formula  system  theory  remark  result
CH$_{3}$-terminated Si(111) (one CH$_{3}$ per top-layer Si)  etch step (*Si)3Si(CH3) + HF(g) → (*Si)2SiF(CH3) + *SiH (HF breaking the Si-Si back bond), 1.15 nm² cell  transition-state theory on HSE06-D3(BJ)//r2SCAN+rVV10 with a ωB97M-V cluster correction  r2SCAN+rVV10 missed its lab check on barriers; a lower path may exist  log10 of the rate of passage through the TS in s⁻¹ per free site from the gas-phase reactant at 1 Torr and 25 °C -36.2; log10 of the rate of passage through the TS in s⁻¹ per free site from the gas-phase reactant at 1 Torr and 250 °C -19.5; log10 of the rate of passage through the TS in s⁻¹ per free site from the gas-phase reactant at 1 Torr and 600 °C -10.5
α-cristobalite SiO$_{2}$(101) with a single-silanol density of 4.9 × 10^14 cm⁻²  etch step (*O)3Si(OH) + COF2(g) → (*O)3SiF + COF(OH)(g) (COF2 replacing OH), 1.63 nm² cell  transition-state theory on rev-vdW-DF2//r2SCAN+rVV10  r2SCAN+rVV10 missed its lab check on barriers  lg(r/s⁻¹) per free surface site at 25 °C, starting from the gas at a pressure of 1 Torr -12.7; lg(r/s⁻¹) per free surface site at 250 °C, starting from the gas at a pressure of 1 Torr -7.3; lg(r/s⁻¹) per free surface site at 600 °C, starting from the gas at a pressure of 1 Torr -4.3; log10(k/s⁻¹) from the adsorbed state at 25 °C -6.7; log10(k/s⁻¹) from the adsorbed state at 250 °C 0.8; log10(k/s⁻¹) from the adsorbed state at 600 °C 4.7